First-principles data

Within hybrid DFT (HSE06), As substituting for Si (AsSi) (8-fold site) in BaPd6Si4 in P-6m2 (site fraction 1/12) is found to have a substitution energy of 0.28 eV.

O substituting for N (ON) in NH4At in P-43m (site fraction 1/8) was studied in hybrid DFT (HSE06) (remark: doubtful: it includes the strain energy of another functional's geometry), where its substitution energy equals 4.09 eV.